Relaxed structures from a DFT study of an O vacancy near the interface of HfO2 on Ga-terminated GaAs(001)

They can include metastable forms and reference structures, such as a clean host or a free molecule. Learned potentials proposed many of the starting structures, and made any amorphous part.

A reaction's end (As40Ga48H3Hf38O86, charge +1), relaxed in r2SCAN:
215
Lattice="11.3358 0 0 0 11.3358 0 0.2078 -0.655 27.7449" pbc="T T T"
Ga 8.306 0.359 0.246
Ga 3.375 10.854 0.232
Ga 5.522 8.308 0.253
Ga 5.92 2.676 0.438
Ga 11.075 3.044 0.385
Ga 2.528 5.529 0.464
Ga 0.41 8.147 0.59
Ga 8.694 5.574 0.776
As 7.198 9.77 1.548
As 4.356 1.278 1.669
As 9.943 1.365 1.756
As 4.217 6.87 1.757
As 1.675 9.814 1.771
As 1.357 4.056 1.905
As 7.162 4.143 1.939
As 10.129 7.03 2.018
Ga 0.123 11.235 3.1
Ga 5.805 11.165 3.087
Ga 2.926 2.649 3.171
Ga 5.702 5.585 3.234
Ga 8.593 8.514 3.185
Ga 8.59 2.709 3.296
Ga 2.915 8.329 3.254
Ga 0.107 5.54 3.402
As 7.157 1.249 4.614
As 1.497 1.273 4.596
As 4.313 4.115 4.613
As 7.168 7.023 4.583
As 4.364 9.795 4.58
As 10.044 9.867 4.606
As 9.978 4.121 4.722
As 1.542 6.965 4.737
Ga 5.757 2.702 6.019
Ga 5.758 8.401 6.027
Ga 2.918 11.185 6.011
Ga 8.603 -0.101 6.051
Ga 0.099 2.686 6.054
Ga 2.951 5.528 6.099
Ga 8.54 5.581 6.052
Ga 0.08 8.41 6.06
As 4.334 1.285 7.418
As 9.982 6.981 7.45
As 7.166 9.809 7.445
As 10.014 1.302 7.49
As 1.509 4.1 7.458
As 7.151 4.137 7.48
As 4.367 6.979 7.483
As 1.502 9.808 7.493
Ga 2.955 2.704 8.845
Ga 0.066 5.522 8.826
Ga 0.069 -0.12 8.923
Ga 5.736 -0.115 8.854
Ga 8.602 2.73 8.9
Ga 5.755 5.565 8.922
Ga 2.928 8.38 8.904
Ga 8.56 8.391 8.855
As 1.495 6.887 10.241
As 1.558 1.316 10.274
As 7.154 1.29 10.281
As 4.319 4.123 10.307
As 10.022 4.155 10.33
As 7.18 7.004 10.325
As 4.347 9.829 10.324
As 9.926 9.794 10.296
Ga 11.358 8.282 11.569
Ga 2.91 -0.092 11.743
Ga 5.753 2.703 11.686
Ga 0.211 2.762 11.68
Ga 2.874 5.503 11.741
Ga 8.608 5.606 11.734
Ga 8.468 -0.158 11.759
Ga 5.771 8.432 11.752
As 1.415 9.698 12.914
As 10.132 1.265 12.967
As 4.321 6.985 13.048
As 7.145 4.193 13.125
As 4.341 1.376 13.189
As 9.957 7.035 13.183
As 1.497 4.121 13.291
As 7.082 9.76 13.371
Ga 8.651 2.675 14.208
Ga 10.888 10.562 14.194
Ga 2.76 8.297 14.363
Ga 5.588 5.519 14.488
Ga 0.241 5.852 14.523
Ga 5.881 0.215 14.69
H 8.342 0.332 14.661
Ga 3.262 3.034 14.655
O 7.715 1.055 14.83
Ga 8.97 8.714 14.755
O 1.637 6.969 15.093
O 4.325 4.408 15.332
H 3.36 9.238 15.438
O 0.454 -0.217 15.76
O 8.906 2.984 16.048
O 3.089 2.083 16.187
O 5.969 6.143 16.188
O 10.996 5.503 16.294
O 5.848 1.014 16.397
O 8.278 7.925 16.372
O 10.899 8.22 16.461
O 5.512 9.195 16.82
O 8.749 -0.206 17.046
Hf 1.608 0.93 16.961
O 0.697 2.767 17.038
O 3.311 -0.181 17.085
Hf 7.827 1.484 17.093
Hf 1.46 7.05 17.14
Hf 10.484 10.182 17.099
O 3.511 7.293 17.203
Hf 10.361 3.827 17.269
Hf 4.258 5.281 17.271
Hf 6.411 7.635 17.484
O 2.21 5.148 17.585
Hf 9.732 7.298 17.85
O 1.703 9.02 17.8
Hf 4.507 1.417 17.921
Hf 3.806 9.392 17.879
O 11.369 0.308 18.219
O 4.088 3.489 18.275
O 9.233 5.304 18.318
O 9.153 2.301 18.553
O 6.538 1.928 18.674
O 5.38 6.073 18.72
Hf 1.979 3.57 18.82
O 0.219 6.944 18.813
O 10.301 9.133 18.805
O 2.451 1.544 18.88
O 7.938 7.782 18.891
O 4.874 -0.192 19.106
O 11.251 3.841 19.153
O 5.046 8.456 19.339
Hf 0.928 8.928 19.705
Hf 10.606 1.126 19.905
O 2.727 10.067 20.048
O 2.527 7.33 20.072
Hf 9.622 4.704 20.203
Hf 7.65 2.111 20.346
O 8.825 0.44 20.436
O 2.297 4.582 20.548
Hf 4.538 6.752 20.537
O 0.23 10.728 20.679
O 7.723 4.109 20.849
Hf 7.941 8.041 20.84
Hf 4.893 9.984 20.785
O 0.817 1.874 21.068
O 9.738 2.738 21.083
O 9.273 6.527 21.106
Hf 2.301 0.407 21.176
O 5.054 4.752 21.299
O 6.792 9.696 21.268
O 6.457 6.809 21.354
O 11.167 5.075 21.529
Hf 1.464 6.366 21.524
O 0.449 8.148 21.541
O 3.502 2.161 21.683
O 9.257 9.377 21.651
O 6.729 1.141 21.828
O 4.394 8.353 21.947
O 4.165 -0.085 22.132
Hf 3.418 4.041 22.212
Hf 8.085 -0.401 22.301
O 3.254 6.205 22.431
Hf 11.272 3.126 22.468
Hf 6.69 4.961 22.451
Hf 11.076 9.843 22.653
O 1.633 10.728 22.765
Hf 10.044 6.317 23.101
O 9.914 0.179 23.159
O 1.653 3.891 23.206
O 7.987 6.272 23.347
Hf 4.734 1.454 23.391
O 9.914 4.245 23.545
O 0.696 6.413 23.538
O 6.382 3.052 23.564
O 10.123 8.317 23.757
Hf 4.161 7.641 23.854
O 0.357 1.964 24.026
O 5.574 5.638 24.055
O 7.665 10.248 24.102
O 3.925 3.403 24.181
O 4.359 9.776 24.428
O 3 1.1 24.493
O 2.306 8.295 24.541
O 6.037 7.997 24.586
Hf 2.426 10.38 24.726
O 5.91 0.71 24.837
O 11.515 10.227 24.789
Hf 1.941 2.918 25.081
Hf 10.573 0.71 25.167
O 3.354 6.13 25.235
O 9.153 2.156 25.306
Hf 7.143 2.356 25.335
O 9.641 6.279 25.296
Hf 7.405 6.531 25.307
Hf 6.163 9.857 25.315
Hf 1.407 6.564 25.433
O 7.768 4.392 25.514
Hf 9.866 4.249 25.582
O 0.625 4.559 25.573
Hf 4.76 4.698 25.695
Hf 9.905 8.79 25.657
O 7.998 8.341 26.143
O 0.53 1.788 26.462
O 9.582 10.675 26.479
O 5.738 3.062 26.644
O 11.438 7.914 26.566
O 2.494 10.63 26.636
O 3.101 3.868 26.65
O 5.861 6.226 26.704
O 7.311 0.918 27.204
O 5.086 9.253 27.178
H 8.251 5.897 27.482
O 1.771 6.281 27.526
O 10.045 3.724 27.581

A reaction's end (As40Ga48H3Hf38O86, charge +1), relaxed in HSE06:
215
Lattice="11.3358 0 0 0 11.3358 0 0.2078 -0.655 27.7449" pbc="T T T"
Ga 8.306 0.374 0.234
Ga 5.514 8.321 0.243
Ga 3.378 10.874 0.213
Ga 11.063 3.054 0.373
Ga 5.928 2.701 0.451
Ga 2.509 5.549 0.472
Ga 0.41 8.176 0.578
Ga 8.701 5.591 0.776
As 7.199 9.79 1.538
As 4.361 1.296 1.666
As 9.945 1.38 1.752
As 4.216 6.891 1.758
As 1.687 9.841 1.764
As 1.346 4.069 1.909
As 7.168 4.171 1.95
As 10.137 7.056 2.014
Ga 0.146 -0.067 3.092
Ga 5.818 11.194 3.084
Ga 2.94 2.678 3.167
Ga 5.714 5.622 3.239
Ga 8.606 8.547 3.18
Ga 8.606 2.739 3.298
Ga 2.929 8.364 3.255
Ga 0.116 5.572 3.406
As 1.519 1.304 4.6
As 7.174 1.281 4.612
As 4.33 4.144 4.61
As 7.189 7.058 4.586
As 4.385 9.829 4.581
As 10.071 9.903 4.594
As 9.994 4.153 4.727
As 1.559 7 4.736
Ga 2.953 -0.11 6.019
Ga 8.64 -0.06 6.038
Ga 5.784 2.743 6.021
Ga 5.789 8.446 6.032
Ga 0.129 2.73 6.056
Ga 2.981 5.569 6.093
Ga 8.565 5.621 6.06
Ga 0.112 8.462 6.059
As 4.374 1.324 7.43
As 10.009 7.043 7.445
As 7.213 9.858 7.437
As 10.049 1.339 7.486
As 1.543 4.15 7.457
As 7.178 4.175 7.49
As 4.398 7.019 7.479
As 1.548 9.847 7.505
Ga 2.998 2.763 8.844
Ga 0.111 5.601 8.808
Ga 0.121 -0.064 8.923
Ga 5.804 -0.067 8.858
Ga 8.635 2.757 8.901
Ga 5.791 5.622 8.927
Ga 2.985 8.421 8.922
Ga 8.6 8.453 8.866
As 7.211 1.318 10.315
As 1.603 1.377 10.274
As 4.363 4.181 10.309
As 10.055 4.233 10.275
As 1.538 6.942 10.265
As 7.202 7.084 10.333
As 4.447 9.852 10.329
As 9.981 9.856 10.307
Ga 0.246 2.879 11.626
Ga 11.418 8.373 11.59
Ga 3.021 -0.036 11.683
Ga 5.812 2.774 11.69
Ga 8.634 5.658 11.681
Ga 8.552 -0.124 11.815
Ga 2.938 5.564 11.761
Ga 5.852 8.497 11.854
As 10.135 1.454 12.897
As 1.571 9.757 12.89
As 4.425 1.382 13.146
As 7.192 4.291 13.096
As 4.361 7.029 13.126
As 10.025 7.029 13.146
As 1.552 4.162 13.287
As 7.228 9.809 13.478
Ga 11.199 10.959 14.006
Ga 8.632 2.744 14.232
H 9.887 10.126 14.433
Ga 5.573 5.46 14.524
Ga 0.303 5.884 14.54
Ga 2.794 8.333 14.451
Ga 3.275 2.954 14.619
Ga 6.055 0.349 14.654
O 7.532 1.451 14.891
Ga 8.796 8.29 14.859
O 1.578 7.103 15.196
O 4.293 4.332 15.317
H 3.396 9.268 15.53
O 0.471 -0.107 15.74
O 9.05 3.067 16.045
O 10.279 8.476 16.142
O 3.096 2.017 16.16
O 11.086 5.583 16.33
O 5.938 5.907 16.274
O 8.046 7.465 16.363
O 5.822 0.843 16.452
O 5.521 9.033 16.822
O 8.672 -0.138 16.969
Hf 1.635 0.934 17.004
Hf 7.784 1.571 16.976
Hf 10.389 10.337 16.979
O 3.279 -0.24 17.122
O 0.76 2.786 17.148
Hf 1.592 6.882 17.236
O 3.605 7.135 17.213
Hf 10.418 3.877 17.299
Hf 4.287 5.084 17.316
Hf 6.317 7.447 17.552
O 2.252 5.025 17.691
O 1.742 8.894 17.734
Hf 9.646 7.355 17.793
Hf 3.837 9.325 17.835
Hf 4.536 1.302 17.932
O 11.333 0.346 18.193
O 4.072 3.342 18.341
O 9.261 5.339 18.322
O 9.141 2.354 18.548
O 6.522 1.932 18.627
O 10.325 9.183 18.628
O 0.161 7.007 18.697
O 5.356 5.922 18.79
Hf 1.969 3.462 18.945
O 7.923 7.793 18.886
O 2.449 1.444 18.952
O 4.893 -0.317 19.08
O 11.248 3.856 19.207
O 5.006 8.358 19.349
Hf 0.896 8.934 19.623
Hf 10.574 1.154 19.878
O 2.473 7.25 20.015
O 2.69 10.023 20.038
Hf 9.589 4.701 20.203
Hf 7.632 2.109 20.291
O 8.808 0.441 20.395
O 2.275 4.564 20.614
Hf 4.495 6.682 20.553
O 0.21 10.738 20.638
O 7.695 4.095 20.84
Hf 7.889 8.017 20.848
Hf 4.834 9.912 20.783
O 0.808 1.896 21.03
Hf 2.266 0.39 21.148
O 9.719 2.735 21.092
O 9.234 6.516 21.113
O 5.021 4.709 21.337
O 6.744 9.668 21.269
O 6.417 6.766 21.356
O 11.133 5.089 21.538
Hf 1.433 6.366 21.53
O 0.431 8.157 21.466
O 9.225 9.366 21.593
O 3.45 2.156 21.732
O 6.73 1.141 21.786
O 4.343 8.302 21.944
O 4.14 -0.094 22.085
Hf 8.052 -0.403 22.248
Hf 3.393 4.034 22.28
O 3.22 6.191 22.437
Hf 11.258 3.133 22.458
Hf 6.666 4.921 22.459
Hf 11.047 9.831 22.606
O 1.601 10.701 22.743
O 9.881 0.151 23.138
Hf 10.007 6.307 23.105
O 1.619 3.894 23.246
O 7.952 6.248 23.343
Hf 4.686 1.419 23.397
O 9.901 4.237 23.543
O 0.661 6.442 23.532
O 6.338 3.019 23.57
O 10.082 8.319 23.722
Hf 4.13 7.62 23.862
O 0.329 1.954 24.008
O 7.607 10.257 24.048
O 5.551 5.605 24.065
O 3.89 3.371 24.224
O 4.33 9.761 24.403
O 2.961 1.075 24.486
O 6.003 7.975 24.577
O 2.287 8.279 24.555
Hf 2.39 10.36 24.714
O 11.482 10.214 24.766
O 5.874 0.698 24.857
Hf 10.539 0.7 25.131
Hf 1.9 2.904 25.099
O 3.328 6.113 25.225
O 9.126 2.15 25.286
Hf 7.111 2.338 25.338
O 9.611 6.274 25.278
Hf 7.376 6.52 25.298
Hf 6.14 9.841 25.281
Hf 1.381 6.548 25.433
O 7.747 4.38 25.508
Hf 9.83 4.236 25.575
O 0.596 4.556 25.581
Hf 9.887 8.784 25.629
Hf 4.734 4.688 25.712
O 7.974 8.346 26.103
O 0.498 1.788 26.447
O 9.556 10.668 26.455
O 11.408 7.905 26.556
O 2.486 10.618 26.62
O 5.723 3.064 26.652
O 3.074 3.875 26.667
O 5.843 6.228 26.705
O 7.323 0.956 27.217
O 5.085 9.267 27.17
H 8.254 5.911 27.47
O 1.766 6.304 27.522
O 10.029 3.729 27.575

A reaction's end (As40Ga48H3Hf38O86, charge +1), relaxed in HSE06:
215
Lattice="11.3358 0 0 0 11.3358 0 0.2078 -0.655 27.7449" pbc="T T T"
Ga 8.299 0.371 0.239
Ga 5.503 8.315 0.248
Ga 3.375 10.866 0.227
Ga 5.918 2.698 0.449
Ga 11.061 3.049 0.383
Ga 2.51 5.539 0.47
Ga 0.408 8.163 0.585
Ga 8.692 5.587 0.781
As 7.185 9.786 1.538
As 4.35 1.294 1.668
As 9.932 1.374 1.757
As 4.203 6.884 1.76
As 1.672 9.833 1.771
As 1.34 4.066 1.911
As 7.154 4.167 1.95
As 10.125 7.053 2.019
Ga 5.799 11.185 3.085
Ga 0.12 11.253 3.098
Ga 2.922 2.668 3.171
Ga 5.695 5.612 3.242
Ga 8.586 8.541 3.179
Ga 8.584 2.728 3.299
Ga 2.909 8.35 3.258
Ga 0.099 5.561 3.406
As 1.491 1.295 4.595
As 7.148 1.272 4.613
As 4.306 4.137 4.613
As 7.165 7.053 4.582
As 4.359 9.82 4.578
As 10.038 9.891 4.604
As 9.97 4.143 4.724
As 1.536 6.987 4.739
Ga 2.915 -0.125 6.011
Ga 8.601 -0.07 6.05
Ga 5.752 2.729 6.022
Ga 5.758 8.434 6.027
Ga 0.097 2.713 6.053
Ga 2.95 5.554 6.101
Ga 8.536 5.612 6.051
Ga 0.074 8.436 6.06
As 4.327 1.313 7.419
As 7.164 9.845 7.444
As 10.011 1.333 7.489
As 1.506 4.129 7.459
As 7.145 4.172 7.478
As 4.365 7.014 7.479
As 9.98 7.009 7.453
As 1.498 9.836 7.491
Ga 2.951 2.737 8.849
Ga 0.071 5.554 8.831
Ga 0.069 -0.089 8.921
Ga 5.732 -0.082 8.857
Ga 8.6 2.768 8.895
Ga 5.756 5.609 8.92
Ga 2.928 8.412 8.904
Ga 8.566 8.433 8.852
As 1.553 1.344 10.277
As 7.147 1.337 10.268
As 4.314 4.171 10.297
As 10.026 4.189 10.33
As 1.498 6.925 10.251
As 7.181 7.056 10.321
As 9.932 9.831 10.299
As 4.341 9.857 10.329
Ga 11.37 8.328 11.582
Ga 2.909 -0.06 11.747
Ga 8.47 -0.102 11.739
Ga 0.186 2.768 11.688
Ga 5.761 2.772 11.675
Ga 2.88 5.542 11.749
Ga 8.62 5.662 11.715
Ga 5.774 8.474 11.765
As 10.087 1.297 12.967
As 1.419 9.738 12.955
As 4.345 1.425 13.147
As 7.181 4.254 13.086
As 4.344 7.001 13.079
As 9.965 7.083 13.196
As 1.503 4.132 13.292
As 7.059 9.887 13.329
Ga 8.595 2.672 14.219
Ga 10.846 10.639 14.173
Ga 2.771 8.299 14.377
Ga 5.635 5.51 14.496
Ga 0.242 5.825 14.537
Ga 5.968 0.394 14.635
Ga 3.278 3.036 14.648
Ga 8.845 8.836 14.657
O 7.523 1.363 14.901
O 1.617 6.985 15.129
O 4.372 4.385 15.334
H 11.131 8.15 15.478
H 3.35 9.22 15.493
O 0.361 -0.156 15.769
O 8.979 3.046 16.037
O 3.063 2.081 16.173
O 6.074 6.064 16.214
O 10.937 5.599 16.33
O 8.421 7.987 16.341
O 5.754 0.909 16.44
O 11.095 8.321 16.423
O 5.584 9.122 16.786
Hf 1.573 0.956 16.948
Hf 7.729 1.561 16.987
O 3.241 -0.187 17.084
O 8.615 -0.136 17.092
O 0.71 2.817 17.053
Hf 10.329 10.314 17.083
Hf 1.614 7.004 17.193
O 3.643 7.202 17.166
Hf 10.351 3.836 17.291
Hf 4.326 5.202 17.281
Hf 6.415 7.565 17.521
O 2.268 5.11 17.603
Hf 9.774 7.248 17.776
O 1.864 8.937 17.848
Hf 3.905 9.417 17.816
Hf 4.474 1.38 17.917
O 11.275 0.369 18.181
O 4.077 3.441 18.303
O 9.254 5.327 18.343
O 6.481 1.944 18.642
O 9.103 2.393 18.561
O 5.426 6.016 18.738
O 10.354 9.118 18.668
Hf 1.976 3.548 18.848
O 0.256 6.968 18.756
O 2.397 1.525 18.881
O 7.998 7.727 18.852
O 4.846 -0.277 19.054
O 11.246 3.809 19.189
O 5.061 8.413 19.317
Hf 0.96 8.932 19.677
Hf 10.599 1.176 19.908
O 2.535 7.281 20.067
O 2.719 10.056 20.121
Hf 9.606 4.681 20.222
Hf 7.627 2.114 20.284
O 8.828 0.459 20.396
Hf 4.544 6.722 20.539
O 2.285 4.563 20.578
O 0.228 10.741 20.644
O 7.705 4.092 20.848
Hf 7.937 8.024 20.806
Hf 4.858 9.949 20.783
O 0.807 1.873 21.096
O 9.732 2.74 21.111
O 9.255 6.509 21.125
Hf 2.279 0.398 21.212
O 6.787 9.684 21.2
O 5.038 4.743 21.316
O 6.466 6.786 21.344
O 11.153 5.078 21.537
Hf 1.456 6.361 21.532
O 0.463 8.156 21.505
O 9.251 9.368 21.594
O 3.488 2.153 21.72
O 6.732 1.137 21.783
O 4.402 8.319 21.937
O 4.171 -0.092 22.121
Hf 8.064 -0.403 22.238
Hf 3.408 4.035 22.243
O 3.242 6.196 22.44
Hf 11.271 3.137 22.481
Hf 6.682 4.94 22.457
Hf 11.052 9.832 22.625
O 1.605 10.711 22.778
Hf 10.022 6.309 23.111
O 9.884 0.149 23.153
O 1.646 3.892 23.234
Hf 4.72 1.438 23.407
O 7.968 6.244 23.358
O 0.676 6.428 23.535
O 6.361 3.024 23.572
O 9.908 4.245 23.553
O 10.092 8.319 23.732
Hf 4.14 7.625 23.859
O 0.343 1.958 24.028
O 7.587 10.237 24.017
O 5.565 5.607 24.063
O 3.908 3.384 24.206
O 4.34 9.757 24.419
O 2.982 1.083 24.494
O 6.006 7.968 24.593
O 2.294 8.282 24.55
Hf 2.408 10.363 24.733
O 11.487 10.212 24.783
O 5.896 0.702 24.862
Hf 1.923 2.905 25.097
Hf 10.553 0.702 25.151
O 3.343 6.124 25.232
O 9.143 2.154 25.297
Hf 7.129 2.345 25.348
O 9.626 6.28 25.292
Hf 7.388 6.52 25.31
Hf 6.154 9.834 25.288
Hf 1.394 6.55 25.436
O 7.761 4.382 25.522
Hf 9.846 4.241 25.586
O 0.61 4.555 25.579
Hf 9.901 8.783 25.639
Hf 4.744 4.692 25.707
O 7.98 8.355 26.102
O 0.508 1.785 26.461
O 9.55 10.669 26.457
O 5.726 3.066 26.649
O 11.422 7.906 26.561
O 2.482 10.622 26.636
O 3.084 3.873 26.661
O 5.85 6.223 26.711
O 7.323 0.958 27.221
O 5.076 9.26 27.178
H 8.251 5.914 27.476
O 1.763 6.293 27.524
O 10.032 3.731 27.584
